First-principles data

We ran GGA-PBEsol on ScZrV2Bi2 (space group I4mm) (on the lattice of ScZrV2Sb2) and found that its lowest zone-center optical phonon frequency (negative if imaginary) is 78.11 1/cm.
We ran GGA-PBEsol on Fr3HCl2 (space group P-3m1) and found that its average volume per atom is 40.1 Å³/atom.
When Y2RuZn2 (space group I4/mmm) is calculated with GGA-PBEsol, the formation energy from the elements is -0.28 eV/atom.
When HfAl2 (space group P6/mmm) is calculated with PET-OMat-S (machine-learned potential) (remark: without LO-TO splitting), the highest optical phonon frequency at Γ is 390 1/cm.